DFT results

Q: What does r²SCAN+rVV10 give for K3Y2Sc4Ni4Bi5Se2 [R3m]?
A: The cell volume per atom is 27.6 Å3/atom.